Q: What does RPBE give for Ga at the Σ5 (210)/[001] symmetric tilt GB in body-centred cubic Mo (1 solute atom per 0.89 nm²) (remark: the same calculation in r2SCAN missed its lab check)?
A: The minimum segregation energy over all sites, relative to a substitutional site in bulk Mo (negative if bound) is -0.61 eV.